interstitial H near the interface of Al2O3 on As-terminated GaAs(001), 1.0 Å into the GaAs from interface 2, the lower As-terminated (001) face of GaAs against Al2O3, bonded to 1 As at charge +1, bonded to 1 As at charge -1 by hybrid DFT (HSE06) (remark: one site in one model; a metastable level; this method missed its lab check) -> transition level above valence band of GaAs (0/-1) 0.55 eV, transition level below conduction band of GaAs (0/-1) 0.70 eV, transition level above valence band of amorphous Al2O3 (0/-1) 4.19 eV, transition level below conduction band of amorphous Al2O3 (0/-1) 1.25 eV